Relaxed structures from a DFT study of W on Si's site at the 30° Shockley partial in Si (Fd-3m)

They can include metastable forms and reference structures, such as a clean host or a free molecule. Learned potentials proposed many of the starting structures, and made any amorphous part.

The defect in the dipole's cell (Si575W, charge -1, net moment 1 μB), relaxed in r2SCAN:
576
Lattice="20.5541 -18.8822 0.9265 19.5229 18.8822 -0.7957 0 0 15.3992" pbc="T T T"
Si 11.989 9.028 -0.317
Si 27.57 9.819 -0.261
Si 25.389 6.666 -0.164
Si 25.364 9.016 -0.181
Si 14.229 9.81 -0.207
Si 14.25 12.178 -0.192
Si 16.552 3.531 -0.08
Si 23.238 3.527 -0.055
Si 16.5 5.888 -0.15
Si 23.178 5.88 -0.118
Si 18.726 6.667 -0.12
Si 18.705 9.024 -0.14
Si 20.929 9.806 -0.135
Si 20.935 12.163 -0.111
Si 23.156 12.948 -0.135
Si 16.492 12.954 -0.124
Si 16.546 15.315 -0.059
Si 23.189 15.305 -0.073
Si 21.029 2.74 -0.035
Si 18.79 16.106 -0.029
Si 12.381 -0.412 0.143
Si 18.93 -0.396 0.091
Si 25.778 -0.366 0.108
Si 14.553 0.388 0.073
Si 21.138 0.386 0.08
Si 28.057 0.421 0.136
Si 19.056 -2.749 0.186
Si 12.423 -2.779 0.267
Si 25.794 -2.723 0.28
Si 28.08 -6.67 0.409
Si 10.288 -6.035 0.434
Si 10.284 -3.727 0.434
Si 30.307 -5.852 0.508
Si 30.304 -3.471 0.465
Si 8.048 -6.731 0.556
Si 5.874 -2.773 0.666
Si 32.566 -2.754 0.734
Si 5.948 -0.392 0.841
Si 3.783 0.408 0.93
Si 32.579 -0.415 1.039
Si 39.526 -0.408 1.062
Si 37.33 0.397 1.093
Si 4.06 2.762 1.156
Si 6.329 3.528 1.239
Si 6.374 5.892 1.317
Si 33.104 3.603 1.408
Si 30.877 2.886 1.499
Si 33.137 5.946 1.467
Si 8.624 6.645 1.519
Si 28.71 6.7 1.618
Si 28.693 9.043 1.637
Si 10.871 9.839 1.581
Si 9.184 -0.624 1.715
Si 10.95 2.693 1.68
Si 13.135 5.878 1.681
Si 26.513 5.884 1.748
Si 15.354 9.03 1.732
Si 13.174 3.515 1.764
Si 26.572 3.53 1.81
Si 19.845 5.88 1.814
Si 15.366 6.668 1.759
Si 22.063 6.662 1.806
Si 22.038 9.015 1.787
Si 17.586 9.81 1.78
Si 24.254 9.797 1.752
Si 24.252 12.147 1.772
Si 17.6 12.171 1.803
Si 19.831 12.954 1.822
Si 17.685 2.743 1.867
Si 24.369 2.74 1.868
Si 19.903 3.525 1.876
Si 19.879 15.312 1.889
Si 22.106 16.106 1.875
Si 15.605 -0.4 2.045
Si 22.302 -0.397 1.991
Si 11.245 0.367 2.039
Si 17.812 0.391 2.01
Si 24.516 0.387 1.965
Si 17.955 -16.115 2.08
Si 20.183 -15.32 2.068
Si 20.238 -12.96 2.145
Si 20.189 -3.532 2.118
Si 15.729 -2.754 2.131
Si 22.408 -2.75 2.128
Si 15.822 -12.154 2.19
Si 22.469 -12.174 2.163
Si 15.823 -9.805 2.223
Si 22.493 -9.811 2.196
Si 18.04 -9.022 2.188
Si 24.727 -9.026 2.245
Si 18.021 -6.67 2.179
Si 24.731 -6.657 2.229
Si 13.572 -5.906 2.242
Si 20.239 -5.886 2.172
Si 13.53 -3.553 2.192
Si 26.964 -3.473 2.234
Si 29.353 -0.22 2.163
Si 11.388 -9.067 2.347
Si 26.966 -5.853 2.308
Si 9.168 -2.884 2.325
Si 29.199 -2.607 2.338
Si 29.197 -9.855 2.405
Si 11.376 -6.728 2.369
Si 31.436 -6.662 2.467
Si 6.941 -5.957 2.497
Si 6.959 -3.618 2.541
Si 33.68 -5.892 2.641
Si 33.705 -3.518 2.692
Si 7.251 0.365 2.691
W 31.533 0.945 2.711
Si 35.971 -2.775 2.788
Si 2.71 -0.407 2.848
Si 0.519 0.399 2.893
Si 36.15 -0.409 2.966
Si 33.987 0.459 3.125
Si 7.475 2.705 3.147
Si 34.161 2.819 3.339
Si 32.029 6.703 3.417
Si 9.747 3.431 3.536
Si 29.814 3.61 3.521
Si 9.751 5.823 3.478
Si 29.809 5.946 3.532
Si 11.989 9.029 3.533
Si 11.987 6.648 3.579
Si 14.225 9.821 3.641
Si 27.582 9.808 3.582
Si 14.321 2.735 3.73
Si 27.658 2.737 3.748
Si 16.496 5.883 3.7
Si 23.187 5.878 3.728
Si 18.722 6.664 3.729
Si 25.398 6.668 3.678
Si 18.705 9.022 3.707
Si 25.37 9.019 3.665
Si 20.929 9.806 3.713
Si 14.239 12.194 3.656
Si 20.941 12.164 3.735
Si 23.165 12.95 3.711
Si 16.483 12.963 3.724
Si 21.035 2.74 3.809
Si 16.547 3.524 3.771
Si 23.244 3.524 3.785
Si 16.527 15.326 3.793
Si 23.21 15.308 3.771
Si 18.77 16.111 3.82
Si 18.969 -0.396 3.926
Si 25.584 -0.396 3.926
Si 21.177 0.387 3.909
Si 27.781 0.37 3.852
Si 21.269 -16.116 3.985
Si 16.871 -15.303 4.025
Si 23.512 -15.322 4.013
Si 19.063 -2.75 4.032
Si 12.231 -0.429 4.047
Si 14.445 0.385 3.952
Si 23.572 -12.963 4.091
Si 16.911 -12.95 4.101
Si 19.133 -12.169 4.079
Si 19.146 -9.812 4.111
Si 21.37 -9.031 4.117
Si 21.356 -6.674 4.105
Si 16.904 -5.893 4.105
Si 23.582 -5.894 4.136
Si 16.854 -3.54 4.055
Si 23.54 -3.538 4.073
Si 12.417 -2.775 4.123
Si 25.761 -2.745 4.114
Si 25.815 -12.188 4.158
Si 12.505 -9.845 4.24
Si 25.843 -9.82 4.183
Si 14.71 -9.035 4.16
Si 14.694 -6.684 4.154
Si 28.082 -9.038 4.301
Si 28.093 -6.658 4.259
Si 10.245 -5.915 4.29
Si 10.226 -3.554 4.297
Si 30.338 -3.453 4.3
Si 8.046 -6.727 4.403
Si 30.329 -5.84 4.364
Si 5.915 -2.793 4.507
Si 32.612 -2.736 4.641
Si 6.126 -0.431 4.629
Si 3.917 0.391 4.733
Si 39.44 -0.399 4.912
Si 32.881 -0.409 5.016
Si 37.226 0.401 4.955
Si 4.079 2.755 4.994
Si 30.792 0.531 5.068
Si 6.343 3.519 5.072
Si 6.383 5.887 5.157
Si 33.108 3.63 5.287
Si 33.126 5.963 5.336
Si 30.924 2.83 5.426
Si 8.629 6.645 5.363
Si 10.874 9.84 5.433
Si 10.924 2.679 5.545
Si 13.127 5.867 5.534
Si 28.706 6.693 5.486
Si 28.691 9.038 5.492
Si 13.161 3.499 5.618
Si 26.504 5.889 5.602
Si 15.361 6.662 5.606
Si 22.065 6.66 5.65
Si 15.352 9.027 5.576
Si 22.038 9.014 5.634
Si 17.586 9.808 5.626
Si 24.254 9.794 5.599
Si 24.249 12.143 5.624
Si 17.602 12.169 5.644
Si 17.69 2.743 5.712
Si 24.348 2.74 5.725
Si 19.906 3.524 5.721
Si 26.544 3.538 5.656
Si 19.848 5.879 5.66
Si 19.834 12.954 5.664
Si 19.883 15.313 5.725
Si 22.113 16.107 5.711
Si 28.833 -0.412 5.846
Si 17.837 0.39 5.831
Si 24.471 0.387 5.843
Si 17.931 -16.117 5.935
Si 20.166 -15.324 5.921
Si 15.639 -0.401 5.85
Si 22.269 -0.4 5.865
Si 20.227 -12.965 5.996
Si 15.819 -12.157 6.046
Si 22.458 -12.179 6.015
Si 22.482 -9.819 6.046
Si 18.037 -9.025 6.042
Si 18.016 -6.672 6.033
Si 20.234 -5.89 6.024
Si 13.537 -3.557 6.04
Si 20.183 -3.535 5.97
Si 15.735 -2.755 5.972
Si 22.401 -2.754 5.979
Si 11.095 0.347 5.988
Si 15.821 -9.808 6.077
Si 24.715 -9.041 6.097
Si 24.708 -6.68 6.077
Si 13.576 -5.91 6.083
Si 26.903 -3.533 6.079
Si 11.387 -9.072 6.169
Si 11.379 -6.735 6.168
Si 26.939 -5.895 6.157
Si 29.134 -2.731 6.166
Si 29.2 -9.853 6.253
Si 31.443 -6.66 6.323
Si 6.935 -5.96 6.349
Si 9.144 -2.874 6.302
Si 6.942 -3.623 6.418
Si 33.688 -5.895 6.511
Si 33.725 -3.525 6.581
Si 2.752 -0.403 6.634
Si 7.094 0.394 6.64
Si 35.984 -2.759 6.66
Si 0.55 0.398 6.688
Si 36.132 -0.392 6.895
Si 9.144 -0.621 6.956
Si 33.925 0.441 7.002
Si 7.448 2.723 7.016
Si 34.158 2.796 7.174
Si 9.745 5.829 7.331
Si 32.017 6.727 7.28
Si 9.732 3.441 7.391
Si 29.822 3.568 7.398
Si 29.815 5.92 7.397
Si 11.985 6.647 7.43
Si 11.992 9.026 7.382
Si 27.57 9.815 7.424
Si 16.502 5.885 7.546
Si 25.387 6.667 7.53
Si 25.363 9.016 7.516
Si 14.232 9.808 7.492
Si 14.256 12.176 7.507
Si 14.335 2.734 7.576
Si 27.643 2.765 7.589
Si 16.555 3.529 7.617
Si 23.23 3.525 7.64
Si 23.176 5.879 7.579
Si 18.727 6.666 7.577
Si 18.706 9.023 7.555
Si 20.93 9.806 7.561
Si 20.935 12.163 7.584
Si 23.156 12.948 7.56
Si 16.497 12.954 7.572
Si 16.555 15.315 7.638
Si 23.189 15.305 7.622
Si 21.022 2.739 7.663
Si 18.797 16.106 7.669
Si 21.277 -16.118 7.824
Si 12.384 -0.412 7.843
Si 18.927 -0.398 7.788
Si 25.589 -0.4 7.787
Si 14.559 0.387 7.773
Si 21.135 0.385 7.773
Si 27.777 0.416 7.752
Si 16.859 -15.314 7.89
Si 23.521 -15.327 7.851
Si 23.576 -12.967 7.934
Si 19.129 -12.174 7.931
Si 16.846 -3.536 7.907
Si 23.531 -3.539 7.926
Si 19.055 -2.751 7.884
Si 16.906 -12.958 7.957
Si 25.82 -12.197 8.003
Si 19.144 -9.817 7.962
Si 25.842 -9.827 8.031
Si 14.705 -9.032 8.013
Si 21.368 -9.034 7.969
Si 14.684 -6.682 8.007
Si 21.354 -6.676 7.956
Si 16.895 -5.891 7.957
Si 23.579 -5.897 7.987
Si 12.425 -2.78 7.965
Si 25.754 -2.752 7.97
Si 12.488 -9.812 8.097
Si 28.085 -6.665 8.11
Si 10.288 -6.036 8.132
Si 10.285 -3.727 8.133
Si 28.082 -9.045 8.152
Si 8.049 -6.733 8.246
Si 30.321 -5.842 8.213
Si 30.322 -3.453 8.163
Si 5.873 -2.772 8.36
Si 32.593 -2.71 8.506
Si 5.946 -0.391 8.53
Si 3.779 0.409 8.617
Si 39.543 -0.408 8.745
Si 37.353 0.398 8.783
Si 32.807 -0.363 8.948
Si 4.059 2.762 8.851
Si 6.329 3.527 8.937
Si 6.375 5.892 9.016
Si 33.108 3.611 9.138
Si 33.129 5.949 9.178
Si 8.625 6.644 9.218
Si 30.898 2.873 9.346
Si 28.692 6.73 9.316
Si 28.683 9.065 9.332
Si 10.875 9.837 9.28
Si 9.182 -0.624 9.411
Si 10.951 2.692 9.379
Si 13.137 5.876 9.38
Si 15.359 9.022 9.428
Si 24.253 9.798 9.449
Si 13.176 3.513 9.463
Si 26.541 3.544 9.517
Si 19.845 5.88 9.513
Si 26.501 5.898 9.452
Si 15.369 6.662 9.456
Si 22.063 6.662 9.504
Si 22.037 9.015 9.485
Si 17.59 9.807 9.477
Si 24.251 12.148 9.469
Si 17.606 12.167 9.499
Si 19.836 12.952 9.519
Si 17.684 2.743 9.568
Si 24.344 2.744 9.573
Si 19.901 3.524 9.577
Si 19.887 15.309 9.586
Si 22.112 16.105 9.572
Si 15.61 -0.399 9.747
Si 22.265 -0.401 9.708
Si 28.824 -0.379 9.716
Si 11.244 0.366 9.736
Si 17.819 0.391 9.715
Si 24.461 0.39 9.692
Si 17.962 -16.117 9.782
Si 20.187 -15.321 9.768
Si 20.237 -12.963 9.844
Si 20.181 -3.536 9.821
Si 15.731 -2.753 9.831
Si 22.398 -2.754 9.832
Si 15.818 -12.157 9.899
Si 22.467 -12.18 9.863
Si 15.82 -9.808 9.926
Si 22.485 -9.82 9.896
Si 18.037 -9.026 9.89
Si 24.718 -9.041 9.946
Si 18.016 -6.673 9.88
Si 24.708 -6.679 9.928
Si 13.572 -5.904 9.942
Si 20.233 -5.89 9.873
Si 13.531 -3.551 9.892
Si 26.9 -3.528 9.935
Si 26.939 -5.892 10.009
Si 9.167 -2.883 10.022
Si 29.125 -2.71 10.023
Si 30.892 0.614 9.972
Si 29.199 -9.855 10.105
Si 11.385 -9.059 10.051
Si 11.375 -6.722 10.071
Si 31.448 -6.663 10.167
Si 6.939 -5.954 10.188
Si 6.957 -3.616 10.236
Si 33.698 -5.904 10.347
Si 33.741 -3.537 10.41
Si 7.245 0.363 10.387
Si 36.01 -2.774 10.496
Si 2.723 -0.408 10.54
Si 0.537 0.398 10.584
Si 36.29 -0.418 10.702
Si 34.125 0.382 10.795
Si 7.474 2.703 10.846
Si 34.198 2.762 11.005
Si 32.029 6.718 11.125
Si 9.746 3.429 11.234
Si 29.793 3.721 11.234
Si 9.751 5.82 11.177
Si 29.788 6.03 11.242
Si 11.991 9.024 11.232
Si 11.987 6.644 11.278
Si 14.232 9.804 11.339
Si 27.573 9.829 11.278
Si 14.321 2.735 11.431
Si 27.657 2.769 11.44
Si 16.497 5.882 11.4
Si 23.182 5.881 11.431
Si 18.723 6.664 11.429
Si 25.391 6.674 11.384
Si 18.705 9.023 11.407
Si 25.365 9.025 11.367
Si 20.93 9.806 11.413
Si 14.254 12.17 11.353
Si 20.942 12.164 11.436
Si 16.494 12.95 11.425
Si 23.166 12.95 11.412
Si 21.029 2.741 11.515
Si 16.547 3.524 11.472
Si 23.235 3.526 11.495
Si 16.548 15.309 11.494
Si 23.212 15.308 11.472
Si 18.788 16.105 11.522
Si 18.971 -0.393 11.64
Si 21.179 0.389 11.637
Si 27.719 0.404 11.623
Si 21.277 -16.117 11.683
Si 16.881 -15.315 11.732
Si 23.517 -15.323 11.712
Si 19.064 -2.748 11.737
Si 12.23 -0.428 11.746
Si 25.543 -0.393 11.655
Si 14.445 0.386 11.652
Si 16.916 -12.958 11.803
Si 23.575 -12.963 11.79
Si 19.135 -12.172 11.779
Si 19.146 -9.815 11.811
Si 21.369 -9.032 11.818
Si 21.353 -6.675 11.807
Si 16.906 -5.89 11.807
Si 23.579 -5.896 11.838
Si 16.855 -3.537 11.757
Si 23.531 -3.539 11.779
Si 12.417 -2.773 11.822
Si 25.751 -2.744 11.827
Si 25.817 -12.188 11.859
Si 12.509 -9.832 11.944
Si 25.843 -9.821 11.884
Si 14.714 -9.026 11.862
Si 14.696 -6.677 11.855
Si 28.083 -9.041 12.002
Si 28.092 -6.661 11.958
Si 10.242 -5.909 11.99
Si 10.224 -3.549 11.996
Si 30.343 -3.452 12.003
Si 8.04 -6.712 12.1
Si 30.33 -5.841 12.055
Si 5.916 -2.795 12.207
Si 32.632 -2.733 12.331
Si 6.125 -0.432 12.33
Si 3.916 0.389 12.437
Si 30.953 0.604 12.436
Si 39.509 -0.408 12.625
Si 33.015 -0.405 12.707
Si 37.326 0.396 12.673
Si 4.08 2.753 12.695
Si 6.344 3.517 12.772
Si 6.383 5.886 12.858
Si 33.143 3.606 12.96
Si 33.144 5.946 13.023
Si 30.941 2.869 13.053
Si 8.629 6.643 13.063
Si 10.872 9.838 13.129
Si 10.922 2.678 13.244
Si 13.127 5.867 13.234
Si 28.686 6.753 13.189
Si 28.681 9.081 13.192
Si 13.159 3.499 13.318
Si 26.504 5.896 13.306
Si 15.361 6.659 13.308
Si 15.353 9.023 13.28
Si 22.036 9.016 13.336
Si 17.587 9.805 13.329
Si 24.252 9.797 13.303
Si 24.248 12.145 13.327
Si 17.688 2.745 13.416
Si 24.355 2.742 13.427
Si 19.904 3.527 13.427
Si 26.549 3.54 13.367
Si 19.846 5.881 13.362
Si 22.063 6.663 13.354
Si 17.605 12.166 13.35
Si 19.836 12.952 13.368
Si 19.888 15.31 13.432
Si 22.117 16.107 13.416
Si 29.025 -0.336 13.483
Si 17.832 0.393 13.537
Si 17.959 -16.119 13.638
Si 20.183 -15.319 13.622
Si 15.636 -0.4 13.552
Si 22.301 -0.394 13.592
Si 24.516 0.393 13.604
Si 20.237 -12.961 13.696
Si 15.828 -12.152 13.743
Si 22.465 -12.173 13.715
Si 22.488 -9.813 13.746
Si 18.042 -9.022 13.741
Si 18.021 -6.668 13.735
Si 20.239 -5.885 13.727
Si 13.536 -3.553 13.74
Si 20.189 -3.53 13.674
Si 15.734 -2.753 13.673
Si 22.408 -2.748 13.689
Si 11.092 0.347 13.688
Si 15.826 -9.803 13.776
Si 24.721 -9.032 13.797
Si 24.719 -6.667 13.777
Si 13.577 -5.904 13.783
Si 26.928 -3.505 13.781
Si 11.387 -9.061 13.87
Si 11.379 -6.726 13.869
Si 26.952 -5.875 13.854
Si 29.162 -2.686 13.857
Si 29.199 -9.856 13.953
Si 31.441 -6.662 14.02
Si 9.143 -2.873 14.004
Si 6.934 -5.959 14.054
Si 6.941 -3.622 14.121
Si 33.694 -5.918 14.194
Si 33.736 -3.559 14.254
Si 35.994 -2.774 14.349
Si 2.764 -0.405 14.349
Si 7.09 0.392 14.344
Si 0.567 0.396 14.412
Si 36.196 -0.412 14.572
Si 9.142 -0.62 14.659
Si 34.005 0.386 14.724
Si 7.446 2.722 14.717
Si 34.172 2.753 14.864
Si 29.817 3.622 14.999
Si 9.744 5.828 15.031
Si 32.034 6.726 14.964
Si 9.731 3.44 15.091
Si 29.821 5.959 15.06
Si 11.983 6.648 15.129
Si 14.332 2.735 15.277
Si 27.679 2.743 15.277
Si 21.284 -16.118 15.529
Si 16.86 -15.321 15.581
Si 23.524 -15.327 15.554
Si 23.577 -12.967 15.635
Si 19.132 -12.172 15.629
Si 16.847 -3.534 15.607
Si 23.562 -3.518 15.628
Si 16.912 -12.962 15.652
Si 25.819 -12.197 15.703
Si 19.15 -9.813 15.661
Si 25.841 -9.828 15.731
Si 14.71 -9.026 15.709
Si 21.375 -9.025 15.668
Si 14.686 -6.678 15.706
Si 21.368 -6.666 15.657
Si 16.897 -5.887 15.657
Si 23.597 -5.879 15.688
Si 12.497 -9.812 15.79
Si 28.077 -9.048 15.851
